Crystal & System & Functional & Remark & Result \\
\hline
β-ZrF4 (100) surface & reaction ZrCl* + 3 F* → Zr vacancy + ZrF3Cl(g) at a top Zr atom (originally bonded to 6 F), surface unit cell of 1.54 nm² & r2SCAN+rVV10 & not checked against measurements & desorption energy of the etching product 3.39 eV \\
an isolated pair of neutral Fe and Xe atoms & lowest electronic state found, relative to the separate atoms & scalar-relativistic CCSD(T) & not checked against measurements & V(r = 0.5 Å) 2116.8 eV; V(r = 0.6 Å) 1141.9 eV; V(r = 0.7 Å) 670.8 eV; V(r = 0.8 Å) 419.3 eV; V(r = 0.9 Å) 265.6 eV; V(r = 1 Å) 166.5 eV \\
aqueous cleavage of the B-O bond of B(OH)2-OSi(OH)3 (a cluster model of borosilicate glass) by HF with H3PO4 & 3 more waters included explicitly, 1 mol dm⁻³ etchant with its components already associated, proceeds associatively, not by the lowest path found & ωB97M-V/SMD//B3LYP-D4 & this method missed its lab check & ΔG‡ at 25 °C (maximum rise in G from the reactants or any prior minimum) 61.7 kJ mol⁻¹ \\
polar orthorhombic (Pca21) ZrO2 with Ti on 6.25% of the cation sites & epitaxially strained to the (001) plane of the polar phase at +3% biaxial strain, in its own lowest-energy orientation, single Zr30Ti2O64 SQS & r2SCAN+rVV10 & not checked against measurements & calculated VBM–CBM gap (counting any defect levels) 3.6 eV \\